Computed values

According to DFT-r2SCAN, substitutional Pd on the Zr site in monoclinic zirconium dioxide (charge 0) (remark: such values missed their lab check, which had only other elements) has a Zr 3d EB(defective) − EB(pristine) in the initial-state picture for an atom 3.2 Å from the defect centre of 0.03 eV, a Zr 3d EB(defective) − EB(pristine) in the initial-state picture for an atom 3.3 Å from the defect centre of 0.10 eV, an initial-state Zr 3d ΔBE referenced to the defect-free host (1 atom, distance to defect center 3.4 Å, algebraic minimum over 2 nonequivalent sites at that distance) of -0.02 eV, an initial-state Zr 3d core-level binding energy shift relative to the pristine crystal for an atom 3.4 Å from the defect center (higher value of 2 inequivalent site types at that distance) of 0.04 eV, a Zr 3d EB(defective) − EB(pristine) in the initial-state picture for an atom 3.6 Å from the defect centre of -0.10 eV and a Zr 3d EB(defective) − EB(pristine) in the initial-state picture for an atom 3.7 Å from the defect centre of -0.20 eV. At the DFT-r2SCAN level, an O–H defect pair (O_i–H_i) in ordered Hf0.5Zr0.5O2 [Pc, no. 7] (polar orthorhombic phase, Hf and Zr in alternate (001) planes, charge -3) (remark: such values missed their lab check, which had only other elements) shows a Zr 3d EB(defective) − EB(pristine) in the initial-state picture for an atom 1.6 Å from the defect centre of -0.55 eV and a Zr 3d EB(defective) − EB(pristine) in the initial-state picture for an atom 1.8 Å from the defect centre of -0.29 eV.